Simulation summary

Task: estimate the B3LYP result for GaN (P6<sub>3</sub>/mmc).
Answer: theoretical band gap 2.8 eV
Measurements on GaN (cubic) find a band gap of 3.28 eV (direct, extrapolated to 0 K).

Q: What does DFT (PBEsol) give for Co2PdSi6 (P-3m1)?
A: The volume is 14 Å³ per atom.

Task: estimate the DFT (PBEsol) result for Cd<sub>4</sub>Hg<sub>2</sub>S<sub>3</sub>Se<sub>3</sub> (P3m1).
Answer: energy of formation -0.5 eV per atom

Task: estimate the PET-OMAD-S (machine-learned potential) result for GaBAs2 (P-4m2).
Answer: volume 18 Å³ per atom

Q: What does DFT (PBE) give for ZnSnO<sub>3</sub> (R32) ((0001) in-plane biaxial strain of +2.4%)?
A: The lattice constant a is 5.474 Å, the lattice constant c is 14.15 Å, the density is 6.295 g/cm³, the mean distance to the nearest neighbour is 2.080 Å, the shortest distance from Zn to its first shell of neighbours is 2.083 Å and the longest distance from Zn to its first shell of neighbours is 2.083 Å.

Q: What does DFT (PBEsol) give for NaCu<sub>7</sub>O<sub>4</sub> (C2/m) (remark: doubtful)?
A: The hole mass (harmonic mean over directions) is 0.988 m_e.

Task: estimate the DFT (PBEsol) result for corundum V<sub>2</sub>O<sub>3</sub> (at 15 GPa).
Answer: lattice constant a 4.676 Å, lattice constant c 14.11 Å, density 5.590 g/cm³ and mean distance to the nearest neighbour 1.912 Å
Measurements on V2O3 (corundum, R-3c) at ambient pressure find a = 4.952, c = 14.003 Å (single crystal, metallic phase) and a density of 4.87 g/cm³ (given as specific gravity).

Q: What does PET-OMat-S (machine-learned potential) give for IrPt<sub>2</sub>NiSi<sub>4</sub> (Pm)?
A: The lowest optical phonon at the zone centre (negative if imaginary) is 63.90 cm⁻¹.